DFT results

Q: What does HSE06 give for a Ge dangling bond (backed by two Si and one Ge) with N in place of the Ge near the interface of SiO2 on relaxed Si0.75Ge0.25(001) (0.9 Å into the Si0.75Ge0.25 from interface 1) (remark: one site in one model; not checked against measurements)?
A: The passivation reaction energy (negative if exothermic) exchanging atoms with N2 molecules and Ge (Fermi level at mid-gap of Si0.75Ge0.25) is -0.59 eV.